Calculated properties

PET-OMat-S (machine-learned potential) predicts that Fe12Mn3Ni in Pm-3m has a volume of 11.3 Å³ per atom.
DFT (r2SCAN) predicts that Co4PdCu in P-6 has a net moment of 1.31 μB per atom.
DFT-PBEsol predicts that Cu₃Ga₂ intermetallic in P3̄m1, no. 164 has a density of states within about 0.2 eV of the Fermi level of 0.254 states/eV per atom.
PET-OMAD-S (machine-learned potential) predicts that Zr4N5 in I4/m has an elastic constant C44 of 131.6 GPa, a Poisson's ratio (Hill average) of 0.230, a longitudinal speed of sound in a polycrystal of 7.803 km/s, a transverse speed of sound in a polycrystal of 4.622 km/s and an elastic Debye temperature of 651.6 K.